DFT results

| Compound | Symmetry | Theory | E_f [eV atom⁻¹] |
|---|---|---|---|
| triclinic OsBiO4 | P-1 | r²SCAN | -1.23 |